formula & symmetry & case & functional & remark & defect formation enthalpy ΔH$_{f}$ [eV] \\
\hline
ordered Hf$_{0.2}$Ti$_{0.8}$Se$_{2}$ & P$\bar{3}$m1 & V$_{\mathrm{Ti}}^{0}$ defect (site 2 of 2), 45-atom cell, from the pure elements & GGA-PBEsol & doubtful: it includes the strain energy of another functional's geometry & 5.83 \\
zirconium carbosulfide MAX phase & P6$_{3}$/mmc & Zr$_{\mathrm{C}}^{0}$ defect, 32-atom cell, from the pure elements & r²SCAN & - & 9.94 \\
CdZn2S2Se & Imm2 & neutral Zn-on-Cd antisite, 30-atom cell, from the pure elements & PET-OMAD-S (machine-learned potential) & - & -0.30 \\
NbWS$_{4}$ & P$\bar{6}$m2 & V$_{\mathrm{W}}^{0}$ defect, 24-atom cell, from the pure elements & DFT-LDA & doubtful: it includes the strain energy of another functional's geometry & 6.43 \\
Ga$_{5}$ScN$_{6}$ & R3 & O$_{\mathrm{i}}^{0}$ defect, 24-atom cell, from the pure elements & GGA-PBE & doubtful: it includes the strain energy of another functional's geometry & 1.14 \\
Ta3MoSe8 & P1 & neutral Ta vacancy (site 3 of 3), 24-atom cell, from the pure elements & PET-OMAD-S (machine-learned potential) & doubtful: it includes the strain energy of another functional's geometry & 4.38 \\
TaMoS$_{4}$ & - & V$_{\mathrm{Ta}}^{0}$ defect in a sheet, 36-atom cell, from the pure elements & optB88-vdW & doubtful: it includes the strain energy of another functional's geometry & 7.11 \\
beta-TaNO & - & O$_{\mathrm{i}}^{0}$ defect, 24-atom cell, from the pure elements & GGA-PBEsol & doubtful: it includes the strain energy of another functional's geometry & 1.44 \\
TiP-type zirconium monoarsenide & - & V$_{\mathrm{Zr}}^{0}$ defect, 32-atom cell, As-rich & r²SCAN & - & 0.30 \\
LiAgAu2I8 & P-1 & neutral I vacancy (next to 1 Au and 2 Li), 24-atom cell, from the pure elements & PBE+D3(BJ) & - & 1.50 \\
strontium digermanide & P$\bar{3}$m1 & V$_{\mathrm{Sr}}^{0}$ defect, 27-atom cell, Sr-rich & PBE+D3(BJ) & doubtful: it includes the strain energy of another functional's geometry & 3.32 \\
PbSb2O6-type SrSb2O6 & P-31m & neutral Li interstitial, 27-atom cell, from the pure elements & r²SCAN & - & -0.37 \\